- TiN (space group Fm-3m), B step (close-packed, with a triangular microfacet) on the Ti-ended (111) surface, unreconstructed, one layer high, from the vicinal (332) surface with terraces 13.8 Å wide, lowest-energy edge termination in PBEsol at midway chemical potentials, whose least coordinated atom is Ti with 3 neighbours, with 0.67 more N atoms per period than the crystal and its terraces would have: LDA on rescaled PBEsol geometries (remark: such dipoles came out smaller than the few measured ones) step dipole per period along the edge (positive values lower the work function) 0.384 D
- Co (space group P63/mmc), step along [-12-10] on the (10-10) surface, unreconstructed, terrace ending in a close pair of planes, one layer high, from the vicinal (20-21) surface with terraces 7.9 Å wide, lowest-energy edge termination in PBEsol, whose least coordinated atom is Co with 8 neighbours: RPBE on rescaled PBEsol geometries (remark: such dipoles came out smaller than the few measured ones) step dipole per period along the edge (positive values lower the work function) -0.016 D
- tungsten (space group Im-3m), step edge parallel to [01-1] (vicinal tilt toward (111)) between (211) terraces, non-reconstructed (533) vicinal slab, 1 ML step height, 14.6 Å terrace width: PBEsol (remark: rough, as it depends on the slab's thickness; such dipoles came out smaller than the few measured ones) step dipole per period along the edge (positive values lower the work function) 0.164 D